Formula	Symmetry	Case	Functional	Remark	Result
CdGa₅Al₅O₁₆	Cm	point defect V_O⁰ (site 12 of 12), 27-atom cell, from the pure elements	DFT-LDA	doubtful: it includes the strain energy of another functional's geometry	defect formation energy 5.32 eV
MnGa2O4	C2/m	(110) surface, 5.7 Å film	N12	not the ground state	magnetic moment 0.71 Bohr magnetons per atom
In4AlAs3Sb2	R3m	(11-20) surface, 8.7 Å film	r2SCAN meta-GGA	-	VBM depth below vacuum 5.06 eV
VCr	Fd-3m	(111) surface, 13.3 Å film	DFT-LDA	-	density of states within about 0.2 eV of the Fermi energy 0.885 states/eV per atom
BaSi₂ (barium disilicide)	P6/mmm	point defect Li_Si, 1 in 24	GGA-PBEsol	-	density of states within about 0.4 eV of the Fermi energy 0.471 states/eV per atom
ZrMoN₂(010) surface	Pnma	6.1 Å film	r2SCAN+SOC	-	calculated electronic band gap 0.00 eV
InNbO₄ (indium niobate)	P2/c	point defect Pd_In, 1 in 4	AK13	-	total magnetization of the cell 1.001 μ_B; maximum local spin moment 0.597 μ_B
CdTe (cadmium telluride)	P4₂/mnm	(100) facet, 11.9 Å film	vdW-DF-cx	doubtful: it includes the strain energy of another functional's geometry	γ_surf 0.25 J/m²